Simulation summary

substitutional F at the O site in amorphous Ga2O3, O site, originally CN = 3 with r(O–Ga) = 1.81, 1.89, 1.90 Å; DD-PBE0 (remark: a learned potential made the glass; not checked against measurements; one site in one model); Fermi level, counted upwards from the conduction band minimum, at which the ion takes two electrons and parts into a neutral O vacancy and a distant ion (charge +1): -0.63 eV
fluorine substituting for oxygen in amorphous indium zinc oxide with In:Zn = 2:1, O site originally coordinated by Zn (1.98 Å) and three In (2.12, 2.12 and 2.59 Å); HSE06 (relaxed in HSE06) (remark: a learned potential made the glass; not checked against measurements; one site in one model); Fermi level, counted upwards from the conduction band minimum, at which the ion takes two electrons and parts into a neutral O vacancy and a distant ion (charge +1): 1.32 eV
fluorine substituting for oxygen in amorphous gallium zinc oxide with Ga:Zn = 1:2, O site originally coordinated by Ga (1.85 Å) and three Zn (1.97, 2.02 and 2.12 Å); HSE06 (relaxed in HSE06) (remark: a learned potential made the glass; not checked against measurements; one site in one model); Fermi level, counted upwards from the conduction band minimum, at which the ion takes two electrons and parts into a neutral O vacancy and a distant ion (charge +1): 0.22 eV
F_O in amorphous In-Ga-Zn-O (In:Ga:Zn = 1:4:1), at the oxygen site bound to gallium at 1.81 and 1.91 Å and to indium at 2.12 Å before defect formation; DD-PBE0 (remark: a learned potential made the glass; not checked against measurements; one site in one model); Fermi level, counted upwards from the conduction band minimum, at which the ion takes two electrons and parts into a neutral O vacancy and a distant ion (charge +1): 0.16 eV
chlorine substituting for oxygen in amorphous indium zinc oxide with In:Zn = 1:2, site: O, original bond lengths: O–Zn 2.02 and 2.04 Å, O–In 2.09 and 2.16 Å; HISS (remark: a learned potential made the glass; not checked against measurements; one site in one model); Fermi level, counted upwards from the conduction band minimum, at which the ion takes two electrons and parts into a neutral O vacancy and a distant ion (charge +1): -0.02 eV
F on O's site in amorphous Ga-Zn oxide (Ga:Zn = 2:1), at an O site originally bonded to Ga at 1.87 Å, Ga at 1.90 Å, Ga at 1.94 Å; r²SCAN (remark: a learned potential made the glass; not checked against measurements; one site in one model); Fermi level, counted upwards from the conduction band minimum, at which the ion takes two electrons and parts into a neutral O vacancy and a distant ion (charge +1): 0.22 eV
F_O in amorphous In-Ga-Zn-O (In:Ga:Zn = 10:1:1), O site, originally CN = 3 with r(O–In) = 2.09, 2.15, 2.18 Å; DD-PBE0 (remark: a learned potential made the glass; not checked against measurements; one site in one model); Fermi level, counted upwards from the conduction band minimum, at which the ion takes two electrons and parts into a neutral O vacancy and a distant ion (charge +1): 0.61 eV
Cl_O in amorphous In-Ga-Zn-O (In:Ga:Zn = 1:2:1), at the oxygen site bound to gallium at 1.84 and 1.87 Å and to zinc at 2.33 Å before defect formation; HSE06 (relaxed in HSE06) (remark: a learned potential made the glass; not checked against measurements; one site in one model); Fermi level, counted upwards from the conduction band minimum, at which the ion takes two electrons and parts into a neutral O vacancy and a distant ion (charge +1): 0.72 eV
chlorine substituting for oxygen in amorphous indium gallium oxide with In:Ga = 3:1, avg. over sites; r²SCAN (remark: a learned potential made the glass; not checked against measurements; the sites that gave a value needn't be typical; some of the neutral vacancies are shallow in r2SCAN, and may ionise in a larger cell); Fermi level, counted upwards from the conduction band minimum, at which the ion takes two electrons and parts into a neutral O vacancy and a distant ion (charge +1): 1.04 eV
fluorine substituting for oxygen in amorphous gallium zinc oxide with Ga:Zn = 1:5, O site originally coordinated by four Zn atoms at 1.96, 2.00, 2.02 and 2.03 Å; HISS (remark: a learned potential made the glass; not checked against measurements; one site in one model); Fermi level, counted upwards from the conduction band minimum, at which the ion takes two electrons and parts into a neutral O vacancy and a distant ion (charge +1): -0.25 eV